DFT results

## WCuIrRh [F222]
DFT (r2SCAN) results
unit cell dimension a: 5.519 Å
b lattice parameter: 5.521 Å
lattice parameter c: 7.247 Å
calculated density: 16.32 g cm⁻³
mean nearest-neighbour distance: 2.663 Å
mean bond length at the Cu site for 12-fold coordination: 2.695 Å

## MgCdHgS3 [Cm]
DFT-PBEsol results
remark: doubtful
average high-frequency dielectric constant: 6.342
mean κ_lat (T = 300 K): 2.597 W/m·K
isotropic average of the lattice thermal conductivity tensor at 300 K in the absence of isotopic disorder: 2.626 W/m·K
long-wavelength index of refraction (isotropic average): 2.518

## V4WRu [Cmmm], -3% (001) biaxial strain
PET-MAD-S 1.6 (machine-learned potential) results
E_strain: 21.94 meV/atom
direction-averaged in-plane stress σip (positive for tension): -8.764 GPa

## Hf3TaN4 [P4/mmm]
optB88-vdW results
formation energy per atom: -1.73 eV/atom

## CsNaCd2Sb2 [P-3m1]
DFT-PBEsol results
volume per atom: 31.5 A^3/atom

## CoWF6 [R-3]
hybrid DFT (HSE06) results
largest local spin magnetic moment μ_spin: 2.737 Bohr magnetons

## ScAlN2 [P-4m2]
hybrid DFT (HSE06) results
computed band-gap energy: 3.32 eV

## Fe5Ni [P4/mmm], +3% uniaxial strain along [001], other dimensions held
SCAN+rVV10 results
remark: not the ground state
computed band-gap energy: 0.00 eV

## La6MoS12 [R-3]
hybrid DFT (HSE06) results
formation energy per atom: -1.90 eV/atom

## Ti2WGe2Si4 [C222]
DFT-PBEsol results
lowest zone-center optical phonon frequency (negative if imaginary): 120.3 cm-1
EPC constant λ: 0.241
electron mean free path λ (300 K): 14.08 nm

## Ba3AlN3 [P63/m]
HISS results
computed lowest direct band-gap energy E_dir: 1.573 eV

## In7As2Sb5 [R3m]
DFT-PBEsol results
bulk modulus K: 45 GPa

## SnGeN2 [I-42d]
hybrid DFT (HSE06) results
lowest zone-center optical phonon frequency (negative if imaginary): -272.7 cm-1

## NbMo2C [Cmcm]
DFT-PBEsol results
electronic density of states near the Fermi level (within about 0.2 eV): 0.610 states/eV per atom
Hill shear modulus: 122.1 GPa
Hill-averaged Young's modulus: 320.6 GPa
ν (Hill average): 0.312
longitudinal wave velocity of the polycrystalline aggregate: 6.879 km s⁻¹
transverse acoustic velocity vT in polycrystalline form: 3.593 km s⁻¹

## Ba2MgIn3 [Cm], +1.5% (001) biaxial strain
DFT (r2SCAN) results
volume per atom: 33.8 A^3/atom

## Sc3Ru2Al [P4/mmm]
PBEsol+SOC results
electronic density of states near the Fermi level (within about 0.2 eV): 0.524 states/eV per atom

## BaIn4Bi2 [C2/m]
HSEsol+SOC results
electronic density of states near the Fermi level (within about 0.2 eV): 0.449 states/eV per atom

## MgB2GeN4 [I-42m], pressurized to 16 GPa
PBEsol+D3(BJ)-ATM results
lowest zone-center optical phonon frequency (negative if imaginary): 327.9 cm-1
average high-frequency dielectric constant: 5.285
long-wavelength index of refraction (isotropic average): 2.299
optical birefringence (extraordinary minus ordinary): 0.104

## Sr3Cr2O6 [I4/mmm]
DFT (r2SCAN) results
largest local spin magnetic moment μ_spin: 2.420 Bohr magnetons

## TiNiSi4 [R-3m]
DFT-PBEsol results
electronic density of states near the Fermi level (within about 0.2 eV): 0.353 states/eV per atom
Hill shear modulus: 80.26 GPa
Hill-averaged Young's modulus: 202.7 GPa
stiffness matrix element C11: 229.0 GPa
stiffness matrix element C12: 113.2 GPa
stiffness matrix element C13: 74.36 GPa

## Sn2SSe [I41/amd], on the lattice of Pb2SSe
optB88-vdW results
computed band-gap energy: 0.00 eV

## Cu3AlS4 [I-42m], uniaxial strain ∥ [001]: +1.5%
DFT (r2SCAN) results
unit cell dimension a: 5.175 Å
lattice parameter c: 10.72 Å
calculated density: 4.002 g cm⁻³
mean nearest-neighbour distance: 2.266 Å
shortest center-to-vertex distance in the Al coordination polyhedron: 2.268 Å
maximum first-shell Al–neighbour separation r_max: 2.268 Å

## InAl2P2Sb [Imm2]
PET-OMAD-S (machine-learned potential) results
Hill shear modulus: 29.88 GPa
Hill-averaged Young's modulus: 77.68 GPa
ν (Hill average): 0.300
empirical-model Hv: 4.511 GPa
longitudinal wave velocity of the polycrystalline aggregate: 5.111 km s⁻¹
transverse acoustic velocity vT in polycrystalline form: 2.732 km s⁻¹

## Ca2MgIn3Zn4 [C222]
DFT (LDA) results
volume per atom: 20.9 A^3/atom